compound & case & method & remark & O 1s binding energy (referenced to the vacuum level of the adsorbate-free surface, calibrated to one measured line) [eV] & O 1s BE shift from the substrate signal [eV] & initial-state part of BE(O 1s) − BE(substrate O 1s) [eV] & final-state contribution to the O 1s core-level shift relative to the substrate peak [eV] \\
\hline
amorphous SiO2 with 4.1 OH per nm² & O atom (in C3H7O2V; bonded to C and V; accepting an H bond from O) of the adsorbed product of the step O-H* + O-VO(OiPr)2* → (O)2VO(OiPr)* + iPrOH (earlier: VO(OiPr)3 binds at O-H and loses OiPr as iPrOH), coverage 0.69 per nm² & r²SCAN ΔSCF on r²SCAN+rVV10 geometries & its lab check passed, but had no case like this; one small patch, and a learned potential made the glass; the surface is metastable, as it has a lower form; the product may have lower forms & 537.99 & -0.21 & 0.88 & -1.09 \\